{"formula": "Y3Pd4Ga4", "sg": "#12", "case": "Pb_Ga, 1 in 12", "xc": "DFT-HSE06", "electronic density of states near the Fermi level (within about 0.4 eV) [states/eV per atom]": 0.446}
{"formula": "HfNi2Ru4Zn", "sg": "#38", "xc": "r²SCAN+rVV10", "enthalpy of formation [eV atom⁻¹]": -0.06}
{"formula": "Sc3RuGa2Al3", "sg": "#189", "xc": "MACE-MPA-0 (machine-learned potential)", "Voigt–Reuss–Hill shear modulus [GPa]": 56.10, "Young's modulus (Voigt–Reuss–Hill average) [GPa]": 139.1, "elastic constant C11 [GPa]": 150.5, "elastic constant C12 [GPa]": 44.51, "elastic constant C13 [GPa]": 67.28, "elastic constant C33 [GPa]": 143.9}
{"formula": "Ga4Al3Sb7", "sg": "#1", "case": "neutral V_Al (site 1 of 2), 28-atom cell", "xc": "DFT-HSE06", "calculated largest energy gap near the Fermi level [eV]": 0.844, "calculated gap between the highest occupied and lowest unoccupied levels [eV]": 0.000}
{"formula": "MoP2", "sg": "#36", "case": "Ti_Mo, 1 in 12", "xc": "r²SCAN+SOC", "remark": "doubtful: it includes the strain energy of another functional's geometry", "substitutional energy [eV]": -0.61}
{"formula": "CoPtNi3", "sg": "R3m", "xc": "HSEsol", "electronic density of states near the Fermi level (within about 0.2 eV) [states/eV per atom]": 0.334, "degree of spin polarisation around EF [%]": -35.47, "largest on-site spin moment [Bohr magnetons]": 2.011}
{"formula": "Ag4Al3(101) surface", "sg": "#139", "case": "8.5 Å film", "xc": "DFT-r2SCAN", "surface energy σ [J m⁻²]": 1.04}
{"formula": "Sc2IrO6", "sg": "#136", "case": "neutral F_i, 36-atom cell, from the pure elements", "xc": "SevenNet-l3i5 (machine-learned potential)", "formation energy [eV]": -0.44}
{"formula": "Co2V2O7(110) surface", "sg": "#12", "case": "9.8 Å film", "xc": "DFT-HSE06", "E_vac − E_CBM [eV]": 4.50}
{"formula": "Zr4Zn3Al(110) surface", "sg": "#123", "case": "6.5 Å film", "xc": "DFT-r2SCAN", "electronic density of states near the Fermi level (within about 0.2 eV) [states/eV per atom]": 1.062}
{"formula": "YSc2In3N6", "sg": "#99", "case": "neutral V_Sc (site 1 of 2), 48-atom cell", "xc": "r²SCAN0", "net spin magnetisation per cell [Bohr magnetons]": 3, "largest on-site spin moment [Bohr magnetons]": 0.746}
{"formula": "ordered GaTe0.5S0.5", "sg": "#186", "xc": "r²SCAN+D3(BJ)", "enthalpy of formation [eV atom⁻¹]": -0.55}
{"formula": "Ru4Ir(10-11) surface", "sg": "#166", "case": "9.2 Å film", "xc": "BEEF-vdW", "remark": "doubtful: it includes the strain energy of another functional's geometry", "surface energy σ [J m⁻²]": 2.99}
{"formula": "PbSn2S2Se", "sg": "#4", "case": "neutral V_Sn, 24-atom cell, from the pure elements", "xc": "DFT (LDA)", "remark": "doubtful: the cell, or its vacuum, may be too small for this result", "formation energy [eV]": 1.20}
{"formula": "Zr6C3O2", "sg": "C2/m", "xc": "DFT-HSE06", "electronic density of states near the Fermi level (within about 0.4 eV) [states/eV per atom]": 0.241}
{"formula": "Cd6SSe2Te3", "sg": "#8", "xc": "DFT-r2SCAN", "unit cell dimension a [angstrom]": 16.49, "b [angstrom]": 4.462, "c lattice constant [angstrom]": 10.60, "β (conventional cell) [degrees]": 105.6}
{"formula": "cubic SrTiO3", "sg": "#221", "case": "Se_O, 1 in 24", "xc": "r²SCAN+rVV10", "remark": "doubtful: the cell's symmetry or starting geometry may have kept it from a lower structure", "substitutional energy [eV]": 6.59}
{"formula": "MnFeGe", "sg": "#157", "case": "Si_Ge (next to 6 Fe and 3 Mn), 1 in 9", "xc": "PBEsol+DMFT", "largest paramagnetic-state d-shell local moment at long times [Bohr magnetons]": 3.108, "maximum instantaneous local moment of a d shell [Bohr magnetons]": 3.351}
{"formula": "thortveitite (Sc2Si2O7)", "case": "Pd_Sc, 1 in 8", "xc": "DFT-PBEsol", "calculated largest energy gap near the Fermi level [eV]": 2.288, "calculated gap between the highest occupied and lowest unoccupied levels [eV]": 0.641}
{"formula": "CuZn8", "sg": "I4/mmm", "xc": "DFT-PBEsol", "remark": "without LO-TO splitting", "ω_max(Γ) [1/cm]": 177}
{"formula": "Ag2MnSnS4", "sg": "I-4", "case": "Bi substituting for Sn, 1 in 4", "xc": "DFT-HSE06", "remark": "doubtful: it includes the strain energy of another functional's geometry", "substitutional energy [eV]": 1.71}
{"formula": "Hf2Mo4CN5", "sg": "#5", "xc": "DFT-r2SCAN", "unit cell dimension a [angstrom]": 8.798, "b [angstrom]": 5.088, "c lattice constant [angstrom]": 6.441}
{"formula": "Sr2BiI", "case": "film, in (11-20) orientation,, about 10 Å thick (on the ordered crystal's own axes)", "xc": "DFT-PBEsol", "ionization energy [eV]": 3.69}
{"formula": "vacancy-ordered double perovskite K2TiCl6", "sg": "Fm-3m", "case": "neutral Cu interstitial, 36-atom cell", "xc": "PBEsol+DMFT", "largest paramagnetic-state d-shell local moment at long times [Bohr magnetons]": 0.104, "maximum instantaneous local moment of a d shell [Bohr magnetons]": 1.220}